## KIrTe2 (space group P-3m1)
DFT-PBEsol results
bulk modulus B0: 50 GPa

## LaThN2I (space group P21/m, monoclinic)
MACE-MPA-0 (machine-learned potential) results
bulk modulus B0: 30 GPa

## CaPb3F8 (space group Pm-3m, cubic)
DFT-PBEsol results
bulk modulus B0: 78 GPa

## Y2Ga2Se (space group R-3m, rhombohedral)
PET-OMat-S (machine-learned potential) results
bulk modulus B0: 67 GPa

## InAl2N3 (space group Cmc21)
DFT (r2SCAN) results
bulk modulus B0: 187 GPa

## LiSr2AgO4 (space group P4/mmm, tetragonal)
AM05 results
bulk modulus B0: 92 GPa

## Fr2LuAgI6 (space group Fm-3m, cubic)
PET-MAD-S 1.6 (machine-learned potential) results
bulk modulus B0: 18 GPa

## Zn2InN (space group R-3m, rhombohedral)
DFT-PBEsol results
bulk modulus B0: 84 GPa

## MgTaZn2 (space group Fm-3m)
hybrid DFT (HSE06) results
bulk modulus B0: 103 GPa

## TaTiSiC3 (space group P3m1, trigonal)
MACE-MPA-0 (machine-learned potential) results
bulk modulus B0: 157 GPa

## B3AlN3As (space group Cm)
HISS results
bulk modulus B0: 255 GPa

## MgCdSnSe2S (space group Cm, monoclinic)
PET-OMat-S (machine-learned potential) results
bulk modulus B0: 57 GPa